Calculated properties

HSE06 predicts that substitutional Cr on the Sc site in rock salt ScS (space group Fm-3m) (1 in 16) (remark: doubtful: the k-mesh, or the interpolation on it, may be too coarse) has a net spin magnetisation per cell of 4.782 Bohr magnetons. PBEsol gives a neutral Br monovacancy (site 2 of 2) in rhombohedral Na2CdSnBr6 (space group R3) (30-atom cell) (remark: doubtful) a net spin magnetisation per cell of 0.094 Bohr magnetons and a maximum atom-resolved spin moment of 0.024 Bohr magnetons. r2SCAN+rVV10 predicts that substitutional Al on the B site (site 2 of 2) in β-FeB4O7 (1 in 16) has a net spin magnetisation per cell of 16 Bohr magnetons and a maximum atom-resolved spin moment of 3.534 Bohr magnetons. r²SCAN gives a neutral P monovacancy in CrVO4-type AlPO4 (48-atom cell) a net spin magnetisation per cell of 5 Bohr magnetons and a maximum atom-resolved spin moment of 1.268 Bohr magnetons. PBEsol gives a neutral As antisite on the Al site (site 2 of 4) in monoclinic In2Al2AsSb3 (space group Cm) (48-atom cell) (remark: doubtful: it relaxed to a cell whose proportions differ from the given one's by over 8%) a net spin magnetisation per cell of 0.224 Bohr magnetons and a maximum atom-resolved spin moment of 0.019 Bohr magnetons. r2SCAN+D3(BJ)-ATM predicts that a neutral Li interstitial in RbGeSbBr6 (space group P312) (27-atom cell) has a net spin magnetisation per cell of 1 Bohr magnetons. PBEsol+U+D4 gives Ga substituting for Cd in UCdO4 (space group R-3m) (1 in 4) a net spin magnetisation per cell of 1 Bohr magnetons and a maximum atom-resolved spin moment of 0.883 Bohr magnetons. r²SCAN gives substitutional Sb on the Po site in cubic PoO2 (space group Fm-3m) (1 in 16) a net spin magnetisation per cell of 1 Bohr magnetons and a maximum atom-resolved spin moment of 0.241 Bohr magnetons. LDA predicts that substitutional Ti on the Cd site in wurtzite CdSe (space group P63mc) (5.56% Ti) (remark: doubtful: the moment doesn't fit the electron count, so bands are partly filled on this k-mesh) has a net spin magnetisation per cell of 1.75 Bohr magnetons and a maximum atom-resolved spin moment of 1.661 Bohr magnetons. PBE0 gives a neutral Ag monovacancy in orthorhombic Rb2AgBr3 (space group Pnma) (48-atom cell) (remark: doubtful) a net spin magnetisation per cell of 1 Bohr magnetons. HISS predicts that Zr substituting for Y in YCu2O4 (space group I41/a) (1 in 4) has a net spin magnetisation per cell of 5 Bohr magnetons and a maximum atom-resolved spin moment of 0.718 Bohr magnetons. r²SCAN gives a neutral Cs monovacancy (site 2 of 2) in trigonal CsC (space group P31m) (36-atom cell) (remark: doubtful: the cell isn't fully relaxed) a net spin magnetisation per cell of 1 Bohr magnetons and a maximum atom-resolved spin moment of 0.039 Bohr magnetons.